1. BeKSe3Y in Cmcm, carriers: holes, per-atom: 0.1: r2SCAN meta-GGA r2SCAN logarithmically averaged phonon energy ħω_log at a doping of 0.1 holes per atom 10.9 meV